DFT results

According to r²SCAN ΔSCF on r²SCAN+rVV10 geometries, a surface Zr atom (bonded to 7 O, and to O of the adsorbate; 1.2 Å below the adsorbate-free surface's top heavy atom) beside intact adsorbed RuCpEt(CO)2 on hydroxylated m-ZrO$_2$(-111) at a bridging OH coverage of 4.5 nm⁻² (coverage 0.75 per nm²) (remark: its lab check passed, but had no case like this; less sure for a transition metal in a compound) has a Zr 3d5/2 relative binding energy (substrate line set to zero) of 0.50 eV, an initial-state contribution to the Zr 3d5/2 core-level shift relative to the substrate peak of 0.50 eV and a final-state relaxation term in BE(Zr 3d5/2) − BE(substrate Zr 3d5/2) of 0.00 eV. According to PBEsol ΔSCF on r²SCAN+rVV10 geometries, a Zr atom (bonded to 3 N and 5 C, and to 2 O of the surface) of intact adsorbed ZrCp(NMe2)3 on pristine (-111) facet of m-HfO$_2$ (coverage 0.76 per nm²) (remark: not checked against measurements; less sure for a transition metal in a compound) has a Zr 3d5/2 BE shift relative to Zr with 3 N and 5 C neighbors in free ZrCp(NMe2)3 molecules of 0.73 eV. At the PBEsol ΔSCF on r²SCAN+rVV10 geometries level, a Zr atom (in C8H24N4Zr; bonded to 4 N, and to 2 F of the surface) of reacted Zr(NMe2)4 (split into C4H12F2N2Zr (with F2 from the slab, with no bond to the surface) and 2 × C2H6N (on Si)) on Si(100)-(2×1), with one F on each dimer atom (coverage 0.85 per nm²) (remark: not checked against measurements; other products may be lower; less sure for a transition metal in a compound) shows a zirconium 3d5/2 core-level binding energy shift relative to Zr with 4 N neighbours in gaseous Zr(NMe2)4 of 1.44 eV. At the r²SCAN ΔSCF on r²SCAN+rVV10 geometries level, a Zr atom (bonded to 4 N, and to Si of the surface) of intact adsorbed Zr(NMe2)4 on clean C54-TiSi$_2$(001) slab (coverage 0.64 per nm²) (remark: not checked against measurements; the thin slab distorts; the surface is metastable, as it has a lower form; a bond of the surface opens; less sure for a transition metal in a compound) shows a core-level Zr 3d5/2 binding-energy shift (relative to Zr bonded to 4 N in gaseous Zr(NMe2)4, after adding the adsorbate-free surface's work function) of -0.93 eV, an initial-state part of the Zr 3d5/2 shift (relative to Zr bonded to 4 N in gaseous Zr(NMe2)4, after adding the adsorbate-free surface's work function) of 1.88 eV and a final-state (screening) part of the Zr 3d5/2 shift (relative to Zr bonded to 4 N in gaseous Zr(NMe2)4, after adding the adsorbate-free surface's work function) of -2.81 eV. According to HSE06 ΔSCF on r²SCAN+rVV10 geometries, a Zr atom (in C6H17N3Zr; bonded to 3 N, and to 2 O of the surface) of the adsorbed product of the step O-Zr(NMe2)3* + H → O-Zr(NMe2)2(NMeCH2)* + H2 (earlier: Zr(NMe2)4 binds at O-H and loses NMe2 as HNMe2) on (101) surface of α-cristobalite SiO$_2$ with a single-silanol density of 4.9 nm⁻² (coverage 0.61 per nm²) (remark: not checked against measurements; the product may have lower forms; less sure for a transition metal in a compound) has a zirconium 3d5/2 core-level binding energy shift relative to Zr with 4 N neighbours in gaseous Zr(NMe2)4 of 0.32 eV. At the HSE06 ΔSCF on r²SCAN+rVV10 geometries level, a Zr atom (in C6H18N3Zr; bonded to 3 N, and to Ge of the surface) of the adsorbed product of the step Ge-H* + Zr(NMe2)4 → Ge-Zr(NMe2)3* + HNMe2 on Ge(100)-(2×1), with one H on each dimer atom (coverage 0.78 per nm²) (remark: not checked against measurements; the product may have lower forms; less sure for a transition metal in a compound) shows a zirconium 3d5/2 core-level binding energy shift relative to Zr with 4 N neighbours in gaseous Zr(NMe2)4 of -0.20 eV. According to PBEsol ΔSCF on r²SCAN+rVV10 geometries, a Zr atom (in C6H17N2OZr; bonded to 2 N and O, and to 2 O of the surface) of the adsorbed product of the step O-Zr(NEtMe)3* + H2O → O-Zr(NEtMe)2(OH)* + HNEtMe (earlier: Zr(NEtMe)4 binds at O-H and loses NEtMe as HNEtMe) on hydroxylated hexagonal La2O3(0001), with 10.0 OH per nm² (coverage 0.83 per nm²) (remark: not checked against measurements; one of several forms of this termination; the surface is metastable, as it has a lower form; the product may have lower forms; a little less sure, as it converged slowly; less sure for a transition metal in a compound) has a core-level Zr 3d5/2 binding-energy shift (relative to Zr bonded to 4 N in gaseous Zr(NEtMe)4) of -0.79 eV. At the PBEsol ΔSCF on r²SCAN+rVV10 geometries level, a Zr atom (bonded to 4 N, and to 2 Ir of the surface) of intact adsorbed Zr(NEtMe)4 on adsorbate-free Ir(111) (coverage 0.63 per nm²) (remark: not checked against measurements; less sure for a transition metal in a compound) shows a core-level Zr 3d5/2 binding-energy shift (relative to Zr bonded to 4 N in gaseous Zr(NEtMe)4, after adding the adsorbate-free surface's work function) of 0.68 eV. According to HSE06 ΔSCF on r²SCAN+rVV10 geometries, a Zr atom (in C9H17N2Zr; bonded to 2 N and 5 C, and to 2 N and Al of the surface) of reacted ZrCp(NMe2)3 (split into C9H17N2Zr (on Al and N) and C2H6N (on Al)) on bare (10-10) face of AlN (coverage 0.59 per nm²) (remark: not checked against measurements; other products may be lower; less sure, as electrons probably drifted into a level that the hole pulls down; less sure for a transition metal in a compound) has a Zr 3d5/2 BE shift relative to Zr with 3 N and 5 C neighbors in free ZrCp(NMe2)3 molecules of 1.36 eV.